Calculated properties

With HSE06, we obtain for Sr2FeO2F2 (space group I4/mmm, #139) a volume per atom of 15 Å³/atom. Calculations on BaWAs3 (space group C2/m) (at 4.5 GPa) with HSE06 yield a volume per atom of 26 Å³/atom.